HSE06 predicts that monoclinic Zn2Hg2SeS3 in C2 has an enthalpy of formation of -0.60 eV atom⁻¹.

r2SCAN gives tetragonal intermetallic VHg2 in I4/mmm (remark: doubtful: it relaxed to a cell whose proportions differ from the given one's by over 8%) an enthalpy of formation of 0.22 eV atom⁻¹.

SevenNet-0 (machine-learned potential) predicts that triclinic Nb2Ta2As5P3 in P1 has an enthalpy of formation of -0.55 eV atom⁻¹.

MS-PBEl predicts that TaRhPt2 in P4/mmm (remark: doubtful: it includes the strain energy of another functional's geometry) has an enthalpy of formation of -0.73 eV atom⁻¹.

HSE06 gives V2Mn in I4/mmm an enthalpy of formation of 0.24 eV atom⁻¹.

PET-OMat-S (machine-learned potential) gives Ba4TeSI2 in P2/m an enthalpy of formation of -1.70 eV atom⁻¹.

r2SCAN gives Sn2Ge2SSe3 in Pm (remark: doubtful: it includes the strain energy of another functional's geometry) an enthalpy of formation of -0.33 eV atom⁻¹.

HSE06 gives NbCu2 in I4/mmm (remark: doubtful: it includes the strain energy of another functional's geometry) an enthalpy of formation of 0.13 eV atom⁻¹.

r2SCAN predicts that monoclinic ZnPb2SnSeTe3 in Pm has an enthalpy of formation of -0.42 eV atom⁻¹.

rVV10 predicts that monoclinic SrGe2Br3Cl3 in Cm (remark: doubtful: the cells may differ in a second way, such as a distortion that only some of them made, so their differences needn't come from the stated change) has an enthalpy of formation of -1.47 eV atom⁻¹.

HSE06 gives cubic intermetallic WTa in Fd-3m (remark: doubtful: it includes the strain energy of another functional's geometry) an enthalpy of formation of -0.06 eV atom⁻¹.

revTPSS gives orthorhombic Al2AsSb in C222 an enthalpy of formation of -0.25 eV atom⁻¹.